Formula; System; Theory; Bond length F-Ti [Å]; Height above the adsorbate-free surface's top heavy atom [Å]
hydroxylated α-Al2O3(0001) (15.3 bridging OH/nm²); "F atom (bonded to Ti; one of 2 alike) of intact adsorbed TiF4, 0.73 nm⁻² coverage"; r2SCAN+rVV10; 1.77; 3.0